compound & symmetry & system & method & remark & result \\
\hline
Ti$_2$Cl$_3$Br$_3$ & Amm2 & +3% biaxial strain in the (010) plane, other dimensions held & rev-vdW-DF2 & - & onset of the high-absorption region (α ≥ 10/μm) 1.019 eV; power reflection coefficient at 589 nm 15.52 %; real refractive index (589 nm) 2.259; imaginary refractive index (589 nm) 0.274; real refractive index (193 nm) 1.608; imaginary refractive index (193 nm) 1.034 \\
RuPd$_3$Ge$_4$ & Pm & +3% biaxial strain in the (001) plane, other dimensions held & WC & - & DOS near E$_F$ (about ±0.2 eV) 0.419 states/eV per atom \\
BaPbSn$_2$O$_6$ & Amm2 & -0.5% biaxial strain in the (001) plane & GGA-PBEsol & - & strain energy 0.614 meV atom⁻¹; mean biaxial stress (tension positive) -1.272 GPa \\
Lu3PBi2 & P-3m1 & - & SevenNet-0 (machine-learned potential) & - & G$_H$ 24.36 GPa; polycrystalline Young's modulus (Hill) 65.28 GPa; second-order elastic constant C$_{11}$ 94.13 GPa; second-order elastic constant C$_{12}$ 45.06 GPa; second-order elastic constant C$_{13}$ 59.86 GPa; second-order elastic constant C$_{33}$ 97.96 GPa \\
hexagonal Gd2O3 & P-3m1 & - & PBE0 & - & magnetic moment per atom 2.80 Bohr magnetons per atom \\
RhPtAgAl & F$\bar{4}$3m & - & PET-OMat-S (machine-learned potential) & without LO-TO splitting & highest-frequency Γ mode without LO–TO splitting 200 cm^-1 \\
Os$_2$Sb$_2$TeS & P$\bar{1}$ & -3.6% uniaxial strain along [010], other dimensions held & GGA-PBEsol & - & hole conductivity effective mass (directional harmonic mean) 0.645 m_0; strain energy 22.18 meV atom⁻¹; σ$_{uniaxial}$ (tensile > 0) -9.999 GPa \\
Nb$_2$AlN & P6$_3$/mmc & - & AM05 & - & DOS near E$_F$ (about ±0.2 eV) 0.279 states/eV per atom \\
Bi$_2$O$_2$Se & I4/mmm & -2.4% uniaxial strain along [100] & revPBE0 & - & calculated bandgap energy 1.80 eV \\
C$_6$H$_2$B$_2$Cl$_2$S$_4$ & P$\bar{1}$ & - & r2SCAN+D3(BJ) & - & crystal density 1.724 g/cm³; average distance from each atom to its closest neighbor 1.492 angstrom; a-axis length 5.145 angstrom; unit-cell parameter b 7.169 angstrom; cell parameter along the c axis 8.381 angstrom; mean S-site bond distance (CN = 2) 1.771 angstrom \\
delta-VPO$_5$ & - & -1% uniaxial strain along [001] & r²SCAN & - & lowest q = 0 optical phonon frequency ν$_{opt}$ (minus sign if imaginary) -48.83 cm^-1; average electronic part of the relative permittivity 3.789; mean long-wavelength refractive index 1.947; optical birefringence (extraordinary minus ordinary) 0.155 \\
ScAl6GaN8 & P3m1 & +2.4% uniaxial strain along [0001] & GGA-PBEsol & - & atomic volume 11.2 Å^3/atom \\